Computed values

Task: estimate the PBEsol result for the (100) surface of BaMgBiH (P4/nmm) (4.7 Å film).
Answer: CBM depth below vacuum 2.00 eV

Task: estimate the PBEsol result for the Pb3S2Se (010) surface (No. 11) (9.0 Å film) (remark: doubtful: the cells may differ in a second way, such as a distortion that only some of them made, so their differences needn't come from the stated change).
Answer: CBM depth below vacuum 3.63 eV

Q: What does PBEsol give for the PdRbCsSe2 (010) surface (No. 44) (15.2 Å film)?
A: The CBM depth below vacuum is 3.39 eV.

Task: estimate the LDA result for a sheet of SnZnSSe (R3m) (2 layers) (remark: doubtful).
Answer: CBM depth below vacuum 4.28 eV